the reaction HCHO* → HCO* + H* on Mo(110) precovered with 1.7 PhEt per nm², 1.75 nm² cell, PhEt: ethylbenzene by harmonic transition-state theory on optB88-vdW//rev-vdW-DF2 (remark: the same calculation in rev-vdW-DF2 missed its lab check on clean surfaces' barriers; the search may have missed a lower arrangement of the layer; any barrier to entering the layer is left out) => log10(reaction probability per collision from the gas) at 300 °C, site blocking by the layer ignored 0.0
the reaction HCOOH* → HCOO* + H* on Ru(0001) precovered with 5.9 Cl per nm², 1.02 nm² cell by harmonic transition-state theory on r²SCAN+rVV10//rev-vdW-DF2 (remark: the same calculation in rev-vdW-DF2 missed its lab check on clean surfaces' barriers; any barrier to entering the layer is left out) => log10(reaction probability per collision from the gas) at 300 °C, site blocking by the layer ignored 0.0
CH3CH2I(ads) → C2H5(ads) + I(ads) on Rh(111) at a PF3 precoverage of 3.0 nm⁻², 1.01 nm² cell by harmonic transition-state theory on r²SCAN+rVV10//rev-vdW-DF2 (remark: the same calculation in rev-vdW-DF2 missed its lab check on clean surfaces' barriers; any barrier to entering the layer is left out; the slab's lower magnetic state isn't used) => log10(reaction probability per collision from the gas) at 300 °C, site blocking by the layer ignored 0.0
reaction Ir(Me-amd)(CO)2* → Ir(CO)2* + Me-amd* on Ir(111) precovered with 6.2 CH3 per nm², 1.61 nm² cell, Me-amd: N,N'-dimethylacetamidinate by harmonic transition-state theory on RPBE//rev-vdW-DF2 (remark: a lower path may have been missed; the saddle is mainly another motion than the bond's breaking; may be too fast, as any rise to the separated fragments isn't counted) => log10(reaction probability per collision from the gas) at 300 °C, site blocking by the layer ignored -37.4